Simulation summary

- O at the Σ7 (111) twist grain boundary in fcc Cu, interstitial solute, areal density 2.58 nm⁻²: r2SCAN (remark: the solute changed the boundary's structure) shortest O-Cu contact 1.99 angstrom, oxygen solute charge by Bader partitioning -1.14 e, increase in normal expansion over the pure, solute-free grain boundary 0.12 angstrom